First-principles data

Q: What does LDA give for As substituting for Se (site 2 of 2) in Ca5MnSe6 [C2/m] (1 in 18)?
A: The calculated maximum gap around the Fermi energy is 0.831 eV and the calculated ε(lowest unoccupied) − ε(highest occupied) is 0.065 eV.

Q: What does GGA-PBEsol give for the (001) surface of FeCoNi3 [Cmcm] (13.9 Å film)?
A: The average distance from each atom to its closest neighbor is 2.415 Å, the film thickness measured between the outermost atomic centers is 12.10 Å and the shortest interatomic distance is 2.367 Å.

Q: What does optPBE-vdW give for neutral V_Ta in Ta2Sr3O7 [I4/mmm, No. 139] (supercell size: 24 atoms)?
A: The DOS near EF (about ±0.4 eV) is 0.399 states/eV per atom.

Task: estimate the HISS result for Cu3Pt [Pm-3m, No. 221].
Answer: DOS near EF (about ±0.4 eV) 0.243 states/eV per atom

Task: estimate the PBE0-1/3 result for neutral V_Se (site 2 of 3) in Ga2ZnSSe3 [P1, No. 1] (supercell size: 35 atoms).
Answer: calculated maximum gap around the Fermi energy 3.775 eV and calculated ε(lowest unoccupied) − ε(highest occupied) 3.775 eV

Task: estimate the HSE result for Au substituting for Ag in K3Ag2F7 [Ccce] (1 in 4) (remark: doubtful: the average over energy may be far from the value at the Fermi level itself, and can even change the other way).
Answer: DOS near EF (about ±0.4 eV) 0.161 states/eV per atom

Task: estimate the r2SCAN+SOC result for the ZnHgTe2(100) surface [Pna21, No. 33] (t_film = 11.5 Å).
Answer: ionization potential 5.11 eV

Q: What does optB88-vdW give for a neutral Zr vacancy (3-fold site) in Zr4GaN3 [P63/mmc] (48-atom cell)?
A: The DOS near EF (about ±0.4 eV) is 0.321 states/eV per atom.

Task: estimate the DD-RSH-CAM result for Mn2GeI6 [P-31m, No. 162] (remark: not the ground state).
Answer: largest local spin magnetic moment μ_spin 4.663 μ_B

Q: What does HSE give for GaIr2Ni4Fe5 [P1, No. 1]?
A: The calculated energy band gap is 0.00 eV.

Q: What does r2SCANh give for Ga5In3As8 [Pm, No. 6]?
A: The calculated maximum gap around the Fermi energy is 0.837 eV and the calculated ε(lowest unoccupied) − ε(highest occupied) is 0.837 eV.

Q: What does GGA-PBEsol give for a neutral Ni-on-Fe antisite in Fe2Ni7 [P-31m] (27-atom cell)?
A: The DOS near EF (about ±0.4 eV) is 1.136 states/eV per atom, the electron spin polarization in an energy window around EF is -57.96 %, the net spin magnetization integrated over the cell is 27.48 μ_B and the largest local spin magnetic moment μ_spin is 2.688 μ_B.

Q: What does LDA give for neutral Au_Cu in SnAuCu [F-43m, No. 216] (24-site supercell, all Δμ = 0 relative to the elemental phases) (remark: doubtful: it includes the strain energy of another functional's geometry)?
A: The defect formation enthalpy ΔHf is -0.24 eV.

Task: estimate the SevenNet-l3i5 (machine-learned potential) result for ScNbO4 [I41/a].
Answer: formation enthalpy -2.96 eV/atom

Task: estimate the GAM result for the Ru2BaGe2(010) surface [Fddd, No. 70] (t_film = 13.1 Å).
Answer: vacuum work function 3.66 eV

Q: What does rSCAN give for AlAgSeS [I212121, No. 24]?
A: The formation enthalpy is -0.84 eV/atom.

Task: estimate the BEEF-vdW result for Ti5As2S [Pbam, No. 55].
Answer: DOS near EF (about ±0.4 eV) 0.792 states/eV per atom

Task: estimate the HSE result for the MnCuSrTe3(010) surface [P21/m, No. 11] (t_film = 4.1 Å).
Answer: net spin moment 0.67 μB/atom

Task: estimate the r²SCAN result for SrLa2Cu3Ag3 [P-62m].
Answer: cell volume per atom 23.3 A^3/atom

Task: estimate the r2SCAN+D4 result for a 2D form of Ga2S2Te [R-3m, No. 166] (1L).
Answer: vacuum work function 5.39 eV

Q: What does PET-MAD-S 1.6 (machine-learned potential) give for ThCr2Si2-type Rh2BaAs2?
A: The formation enthalpy is -0.95 eV/atom.

Q: What does BEEF-vdW give for Sb substituting for P (site 2 of 2) in MgCu2P2O8 [P1] (1 in 8)?
A: The net spin magnetization integrated over the cell is 0.001 μ_B and the largest local spin magnetic moment μ_spin is 0.610 μ_B.

Task: estimate the LDA result for Ir_Ru in RuCaBN [P4/nmm, No. 129] (12.5% Ir-doped).
Answer: DOS near EF (about ±0.4 eV) 0.514 states/eV per atom

Q: What does N12 give for As_Si (6-fold site) in Cu4Yb3Si4 [C2/m, No. 12] (sublattice concentration 1/12)?
A: The DOS near EF (about ±0.4 eV) is 0.464 states/eV per atom.